Calculated properties

With r2SCAN, we obtain for the 119Sn Mössbauer spectrum of YNiSn3 [I4mm] a mean isomer shift δ with respect to CaSnO3 or SnO2 of 2.14 mm/s.
With HSE06, we obtain for CsLiInBr3 [P21/m] a calculated minimum vertical gap between the valence and conduction bands of 3.70 eV and a calculated E_g (with SOC) of 3.64 eV.
Calculations on La2PtSn [Amm2] with r2SCAN yield a ħω_p (intraband, unscreened) of 2.63 eV, a lowest principal unscreened plasma frequency of 1.48 eV, a lowest plasmon energy of 12.24 eV, a quasi-static Q_LSPR (−ε_1/ε_2) at 633 nm of 0.12, a percentage of solar radiation absorbed by an opaque slab of 48 % and a visible light transmission (VLT) through a 10 nm film of 31 %.
Calculations on Na6ZnSi2 [C2/m] with r²SCAN shifted to the HSE06 gap yield a calculated offset of the absorption onset above the band gap of 0.66 eV, a lowest photon energy with direct absorption coefficient α_dir ≥ 10 μm⁻¹ of 1.27 eV, a coefficient of direct absorption for 589 nm light of 59 per μm and an ideal PCE at 0.5 μm absorber thickness (direct transitions only) of 2.6 %.
Calculations on the Mössbauer signal from 99Ru nuclei in BaRuPoO6 [P312] with r2SCAN yield a Ru Mössbauer isomer shift with respect to ruthenium metal of 0.08 mm/s, an eQV_zz(Ru) of -0.03 mm/s, a main component V_zz of the EFG tensor at Ru of -0.41 ×10²¹ V/m² and a Ru quadrupolar asymmetry parameter η_Q of 0.00.
With r2SCAN, we obtain for Bi2O2S (bismuth oxysulfide) [I4/mmm] a distance between the nearest bismuth and oxygen atoms of 2.30 Å and a distance between the nearest bismuth and sulfur atoms of 3.22 Å.
Calculations on RaPuF6 [R-3m] with r2SCAN yield a magnitude of the Pu spin magnetic moment with spin-orbit coupling of 3.35 μ_B and a net spin magnetisation including spin-orbit coupling of 3.84 μB per formula unit.
Calculations on the Mössbauer signal from 121Sb nuclei in Hf7Sb2As2 [Imm2] with r2SCAN yield a site-averaged isomer shift δ_IS (rel. to InSb) of 2.09 mm/s.